Calculated properties

trigonal GaAlNAs (P3m1, trigonal), +3% shear deformation between [0001] and [1-100] by PET-OMAD-S (machine-learned potential) => E(ε) − E(0) 1.665 meV atom⁻¹, shear stress 1.038 GPa
Sr2HfSnO6 (C2/m), +2% biaxial strain in the (001) plane by AM05 => E(ε) − E(0) 8.971 meV atom⁻¹, average in-plane normal stress (+ tensile, − compressive) 5.494 GPa
orthorhombic ordered Hf$_{0.75}$Zr$_{0.25}$N (Cmmm, orthorhombic), +0.5% [001] uniaxial strain by PET-OMat-S (machine-learned potential) => E(ε) − E(0) 0.281 meV atom⁻¹, σ (uniaxial, tension positive) 1.513 GPa
Ta2O5 (Cmmm), -2.4% uniaxial strain along [001], other dimensions held by PET-OMat-S+D3(BJ) (machine-learned potential) => E(ε) − E(0) 18.77 meV atom⁻¹, σ (uniaxial, tension positive) -18.19 GPa
tetragonal BaPb$_2$Sn$_3$O$_9$ (P4/mmm, tetragonal), ε$_{biax}$ = +3% in the (001) plane, all other strains zero by MACE-MPA-0 (machine-learned potential) => E(ε) − E(0) 23.66 meV atom⁻¹, average in-plane normal stress (+ tensile, − compressive) 8.119 GPa
monoclinic SnGe$_2$Se$_3$ (C2/m, monoclinic), +2.25% (010) biaxial strain by LDA => E(ε) − E(0) 9.123 meV atom⁻¹, average in-plane normal stress (+ tensile, − compressive) 2.741 GPa
vanadium(III) oxide bromide, atomically thin sheet, isotropic in-plane strain of +0.75% by MACE-MPA-0 (machine-learned potential) => E(ε) − E(0) 1.107 meV atom⁻¹, average in-plane stress σ$_{2D}$ (+ tensile, − compressive) 1.046 N/m
CdGeI$_6$, atomically thin sheet, isotropic in-plane strain of +1.6% by r2SCAN => E(ε) − E(0) 1.998 meV atom⁻¹, average in-plane stress σ$_{2D}$ (+ tensile, − compressive) 0.387 N/m
rhombohedral ordered Ta$_{0.6}$Nb$_{0.4}$C (R-3m, rhombohedral), ε$_{biax}$ = +1% in the (0001) plane, all other strains zero by PET-MAD-S 1.6 (machine-learned potential) => E(ε) − E(0) 3.671 meV atom⁻¹, average in-plane normal stress (+ tensile, − compressive) 5.236 GPa
monoclinic TiNbGeSi$_3$ (C2, monoclinic), -0.5% [100] uniaxial strain by SevenNet-0 (machine-learned potential) => E(ε) − E(0) 0.172 meV atom⁻¹, σ (uniaxial, tension positive) -0.746 GPa
monoclinic ordered In$_{0.25}$Ga$_{0.625}$Al$_{0.125}$N (Cm, monoclinic), +3% (100) biaxial strain by PET-OMat-S+D3(BJ) (machine-learned potential) => E(ε) − E(0) 22.84 meV atom⁻¹, average in-plane normal stress (+ tensile, − compressive) 9.441 GPa
rhombohedral MoSTe (R3m, rhombohedral), +1.5% (0001) biaxial strain by PET-OMAD-S+D3(BJ) (machine-learned potential) => E(ε) − E(0) 6.434 meV atom⁻¹, average in-plane normal stress (+ tensile, − compressive) 3.367 GPa
cubic perovskite barium lithium fluoride, +1.5% shear deformation between [110] and [001] by MACE-MPA-0+D3(BJ) (machine-learned potential) => E(ε) − E(0) 0.453 meV atom⁻¹, shear stress 0.750 GPa
TiW4 (Fmmm), +1.6% biaxial strain in the (001) plane, other dimensions held by EAM (force field) => E(ε) − E(0) 14.67 meV atom⁻¹, average in-plane normal stress (+ tensile, − compressive) 8.681 GPa
rhombohedral ordered In$_{0.25}$Ga$_{0.25}$Al$_{0.5}$P (R3m, rhombohedral), +0.75% (10-10) biaxial strain by PBE+D3 => E(ε) − E(0) 1.184 meV atom⁻¹, average in-plane normal stress (+ tensile, − compressive) 1.126 GPa
monoclinic CoNiSi$_2$ (P2$_1$, monoclinic), +2% [001] uniaxial strain by MACE-MPA-0 (machine-learned potential) => E(ε) − E(0) 2.941 meV atom⁻¹, σ (uniaxial, tension positive) 4.168 GPa